Simulation summary

monoclinic Na4RuPtSb4 (#12), +1.5% [010] uniaxial strain by BLYP → N(E) within ~0.2 eV of E_F 0.462 states/eV per atom
orthorhombic SnSi3C4 (#38), under uniaxial strain of +1.6% in the [100] direction, other dimensions fixed by GFN1-xTB (tight binding) → m_h* (harmonic average over directions) 0.826 m_e, E_strain 3.695 meV atom⁻¹, σ_uniaxial (tensile > 0) 6.279 GPa
trigonal Cu2InGaO4 (#164), +2.4% biaxial strain in (0001), no Poisson relaxation by GGA-PBE (remark: without LO-TO splitting) → highest phonon wavenumber at q = 0 (without LO–TO splitting) 657 cm⁻¹
orthorhombic Sn2ZnF6 (#71) by GGA-PBEsol → electron effective mass 0.56 m_e